DFT results

## Zn4Ir2Pr in I4/mmm, tetragonal
r2SCAN meta-GGA results
calculated density: 11.60 g/cc
decomposition energy ΔEd (compound minus competing phases): 116 meV atom⁻¹
DOS at the Fermi level: 0.57 per eV per atom

## Pd2Ca3O7 in Cmc21, orthorhombic
r2SCAN meta-GGA results
ΔEf: -1.92 eV/atom

## rock-salt scandium monoarsenide(100) slab
RPBE results
DFT-RPBE adsorption energy E_ads of N: 1.35 eV

## Cu2CaSi2 in I4/mmm, tetragonal
r2SCAN+rVV10 results
G: 63 GPa
Young's modulus of elasticity: 157 GPa

## Ni2CuO4 in I41/amd, tetragonal
r2SCAN meta-GGA results
net spin moment: 0.14 Bohr magnetons per atom

## Co8MnHf3 in R3m, rhombohedral
r2SCAN meta-GGA results
maximum local magnetic moment: 3.78 μ_B
net magnetization: 0.98 T
abs((N_↑ − N_↓)/(N_↑ + N_↓)) at EF: 50 %
magnetic energy difference ΔE = E_other − EFM (lowest-energy other order): 25 meV per magnetic atom

## ordered W0.25Mo0.75Se2 in P-6m2, hexagonal
r2SCAN meta-GGA results
optical dielectric constant calculated with r2SCAN: 12.59

## DyCu3S3 in R-3
r2SCAN meta-GGA results
bulk elastic modulus: 85 GPa

## Cu2GaTe3 in Cc
r2SCAN+rVV10 results
remark: with most of the surface rearranged
crystal elongation from the Wulff construction: 1.05
flatness of the minimum-surface-energy crystal shape: 1.023
fraction of the Wulff shape covered by the predominant {hkl} family: 21 %
mean surface energy of the equilibrium morphology: 0.57 J/m2
E_form (5 nm NP): -0.124 eV/atom
Wulff shape sphericity Ψ: 0.96

## Re2YSiC in Cmcm, orthorhombic
r2SCAN+rVV10 results
calculated Eg: 0.00 eV

## Li2WO4-IV in C2/c
r2SCAN meta-GGA results
ΔEf: -2.42 eV/atom
measured: Li2WO4 (R-3): formation enthalpy = -1603 kJ/mol, or -2.373 eV/atom

## LuBi3O6 in R-3, interstitial Cl
the study of a defect (r2SCAN, against HSE06's band edges) results
E_form (mid-gap Fermi level, growth conditions favoring the defect): 1.76 eV
midgap interstitial formation energy E_form relative to the elemental phase: -0.40 eV